DFT results

Q: What does r2SCAN give for Mn₆C₂O (P4̄2₁m, #113)?
A: The theoretical density is 6.072 g/cc, the mean nearest-neighbor separation is 1.980 angstrom, the cell parameter a is 4.757 angstrom and the c is 8.933 angstrom.

Q: What does r2SCAN give for Y₄SiPTeSe (Imma, #74) (C2/m configuration, 50% heteroatomic pairs)?
A: The theoretical density is 5.065 g/cc, the mean nearest-neighbor separation is 2.878 angstrom, the cell parameter a is 8.291 angstrom, the lattice constant b is 8.350 angstrom and the c is 11.77 angstrom.

Q: What does r²SCAN+D3(BJ) give for the titanium vanadium lead sulfide TiVPb₂S₈ (P3̄m1, #164)?
A: The theoretical density is 4.978 g/cc, the mean nearest-neighbor separation is 2.537 angstrom, the cell parameter a is 3.602 angstrom, the c is 22.86 angstrom and the mean Pb-site bond distance (CN = 6) is 2.627 angstrom.

Q: What does HSE06 give for ScCa₂BaO₄F (I4/mcm, #140)?
A: The theoretical density is 4.373 g/cc, the mean nearest-neighbor separation is 2.202 angstrom, the cell parameter a is 6.741 angstrom, the c is 11.54 angstrom and the mean Sc-site bond distance (CN = 4) is 1.967 angstrom.

Task: estimate the PBEsol result for the barium titanium selenide BaTiSe₃ (P4mm, #99).
Answer: theoretical density 5.614 g/cc, mean nearest-neighbor separation 2.653 angstrom, cell parameter a 4.981 angstrom, c 5.031 angstrom and mean first-shell distance at the Se site 2.477 angstrom

Q: What does PBEsol give for SnAg₂SiTe₄ (C2, #5)?
A: The theoretical density is 5.538 g/cc and the mean nearest-neighbor separation is 2.661 angstrom.

Q: What does r2SCAN give for Hf₃TaSn₂ intermetallic (P3̄m1, #164)?
A: The theoretical density is 12.82 g/cc, the mean nearest-neighbor separation is 2.896 angstrom, the cell parameter a is 4.914 angstrom, the c is 5.906 angstrom and the mean Hf-site bond distance (CN = 14) is 3.203 angstrom.

Task: estimate the r2SCAN result for ordered Sn₀.₅Ge₀.₅C₂ (Cm, #8).
Answer: theoretical density 5.508 g/cc, mean nearest-neighbor separation 1.700 angstrom, cell parameter a 9.180 angstrom, lattice constant b 2.756 angstrom, c 5.973 angstrom and β angle of the conventional unit cell 107.2 deg

Task: estimate the r2SCAN result for MgScHf intermetallic (I4mm, #107).
Answer: theoretical density 5.997 g/cc, mean nearest-neighbor separation 3.117 angstrom, cell parameter a 3.210 angstrom, c 13.32 angstrom and mean Hf-site bond distance (CN = 12) 3.159 angstrom

Q: What does r2SCAN give for the sodium copper indium selenide NaCuIn₂Se₄ (I4̄2m, #121)?
A: The theoretical density is 4.815 g/cc, the mean nearest-neighbor separation is 2.522 angstrom, the cell parameter a is 5.978 angstrom, the c is 12.20 angstrom and the mean Na-site bond distance (CN = 4) is 2.762 angstrom.

Task: estimate the r2SCAN result for ZnSn₂SSe₂ (Cmc2₁, #36).
Answer: theoretical density 4.820 g/cc, mean nearest-neighbor separation 2.483 angstrom, cell parameter a 17.00 angstrom, lattice constant b 6.404 angstrom, c 6.239 angstrom and mean Sn-site bond distance (CN = 4) 2.910 angstrom

Q: What does PBEsol give for ScMn2Ga5 (I4/mmm) (spins alternating (110) planes)?
A: The theoretical density is 7.047 g/cc and the mean nearest-neighbor separation is 2.572 angstrom.